Computed values

Mn substituting for Co at the Σ3 (112)[1$\bar{1}$0] symmetric tilt grain boundary of fluorite CoSi$_{2}$ (areal solute density 0.96 atoms/nm²) was studied in r2SCAN, where its smallest distance between an manganese atom and any silicon atom equals 2.38 Å, its manganese solute charge by Bader partitioning equals 0.07 e, its GB expansion along the plane normal, referenced to the clean GB equals 0.02 Å and its Mn solute magnetic moment equals 2.13 μB.